formula, space group, case, theory, electronic DOS in a window of about ±0.2 eV centered on the Fermi energy [states/eV per atom]
Cu2AgAu3, P4/mmm, "(101)-oriented surface, thickness t = 10.9 Å", HSE, 0.241